{"formula": "Al2TiSr3O9", "sg": "#164", "case": "neutral strontium vacancy (VSr) (site 1 of 2), supercell size: 45 atoms, reference: pure elements", "xc": "DFT (PBEsol)", "defect formation energy [eV]": 9.47}
{"formula": "Al8PAs5Sb2", "sg": "#8", "case": "neutral aluminum vacancy (VAl) (site 3 of 8), supercell size: 32 atoms, reference: pure elements", "xc": "BEEF-vdW", "remark": "doubtful: it includes the strain energy of another functional's geometry", "defect formation energy [eV]": 3.70}
{"formula": "Mo3InS3", "sg": "P63/m", "case": "neutral In interstitial, 28-atom cell, from the pure elements", "xc": "MACE-MPA-0 (machine-learned potential)", "defect formation energy [eV]": 0.66}
{"formula": "CoAl2", "sg": "P4/mmm", "case": "neutral Al vacancy, 24-atom cell, Al-rich", "xc": "DFT (LDA)", "defect formation energy [eV]": 2.27}
{"formula": "InNb15", "sg": "#221", "case": "neutral interstitial nitrogen (N_i), niobium-rich, 32 atoms/cell", "xc": "DFT (r2SCAN)", "defect formation energy [eV]": -2.31}
{"formula": "Ba3OS2", "sg": "P-3m1", "case": "neutral O vacancy, 24-atom cell, from the pure elements", "xc": "DFT (r2SCAN)", "defect formation energy [eV]": 5.85}
{"formula": "GeSi2", "sg": "#115", "case": "neutral silicon vacancy (VSi) (site 3 of 5), silicon-rich, 48 atoms/cell", "xc": "DFT (PBEsol)", "defect formation energy [eV]": 2.82}
{"formula": "WMo3Cu2Al10", "sg": "Cmmm", "case": "neutral Cu vacancy, 32-atom cell, from the pure elements", "xc": "DFT (r2SCAN)", "defect formation energy [eV]": 1.53}
{"formula": "In2YKBr6", "sg": "#146", "case": "neutral yttrium antisite on the indium site (YIn) (site 1 of 2), supercell size: 30 atoms, reference: pure elements", "xc": "DFT (PBEsol)", "remark": "doubtful: the run may have ended in a false, metastable or unconverged electronic or spin state", "defect formation energy [eV]": -0.07}
{"formula": "Hf4ZrS6Se4", "sg": "P3m1", "case": "neutral Se-on-S antisite (site 1 of 6), 45-atom cell, from the pure elements", "xc": "r²SCAN+D3(BJ)-ATM", "defect formation energy [eV]": 0.48}
{"formula": "BiIrTe", "sg": "#198", "case": "neutral tellurium vacancy (VTe), supercell size: 48 atoms, reference: pure elements", "xc": "TM", "remark": "doubtful: it includes the strain energy of another functional's geometry", "defect formation energy [eV]": 4.20}
{"formula": "Ag2In", "sg": "P-6m2", "case": "neutral In vacancy (site 3 of 3), 48-atom cell, Ag-rich", "xc": "DFT (PBEsol)", "defect formation energy [eV]": 0.56}